DFT results

CCCCC adsorbed on Rh(111) by rev-vdW-DF2 => shortest adsorbate-to-substrate C–Rh bond distance 2.01 Å, largest C-C bond length inside the adsorbate 1.37 Å